Computed values

crystal  space group  case  method  remark  result  experimental value
CaHg3Cd3O7HCl  P-3m1, no. 164  -  HSE06+D3  -  energy of formation -1.1 eV/atom  -
TiTl4O4 (211) surface  I-4, no. 82  -  r²SCAN+rVV10  -  surface energy 0.4 J/m2  -
MoBiO4Cl  P2_1/m, no. 11  -  r²SCAN+D4  -  density 5.97 g/cm³  -
CuLuSe2 (01-12) surface  P3m1, no. 156  -  DFT-r2SCAN  -  surface energy 0.5 J/m2  -
Al7ZnAg8O16 (01-12) surface  R-3m, no. 166  slab: large  BEEF-vdW, on RPBE's structures  -  adsorption energy of O by BEEF-vdW 2.99 eV; adsorption energy of OOH by BEEF-vdW 3.93 eV; adsorption energy of O less that of OOH by BEEF-vdW -0.95 eV  -
Gd6Y6Mg3Al10Si6O48  R-3  -  DFT-r2SCAN  -  bulk modulus 164 GPa  -
Zr5Ge3O16  I-4, no. 82  -  DFT-r2SCAN  -  bulk modulus 219 GPa  -
V2Cu5CaO12  P2_1/m, no. 11  -  DFT-r2SCAN  the magnetic order is undecided  largest atomic moment 0.80 μB; magnetisation 0.00 T; size of the spin polarisation at Fermi level 0.00 %; lead of parallel spins over the best other order -24 meV per magnetic atom  -
MgZn4Se5  Pmn21  -  DFT-HSE06  -  computed band gap 2.4 eV  -
AlGaNa2O4  Pc, no. 7  -  DFT-HSE06  -  computed least direct gap 5.42 eV; computed band gap with spin-orbit coupling 5.26 eV  -
Al2Co3Fe  P-3m1, no. 164  -  DFT-r2SCAN  -  bulk modulus 192 GPa  -
Al2Fe3Mo  P-3m1, no. 164  -  DFT-r2SCAN  -  net moment 0.0 μB/atom  -
Mg5Sc  Cmmm, no. 65  -  DFT-r2SCAN  -  density 2.03 g/cm³; energy above competing phases 9 meV/atom; cohesive energy 2.11 eV/atom; states at Fermi level 0.56 per eV per atom  -
La23MoO48  Pm, no. 6  -  DFT-r2SCAN  -  largest atomic moment 1.66 μB; magnetisation 0.03 T  -
B4 magnesium monosulfide  -  -  r²SCAN+rVV10  -  energy of formation -1.6 eV/atom  MgS (niningerite, Fm-3m): formation enthalpy = -345.7 kJ/mol, or -1.791 eV/atom (298.15 K)
CdLi2GeS4  I-4, no. 82  -  DFT-r2SCAN  -  electrons' distance to the next band at their edge 0.86 eV; holes' least distance to the next band, among the states near their edge 0.00 eV; hole mass in the lightest direction 1.31 mₑ; hole mass in the heaviest direction 1.66 mₑ; distance from the holes' edge to the other spin's 0.00 eV; holes' distance to the next band at their edge 0.00 eV  -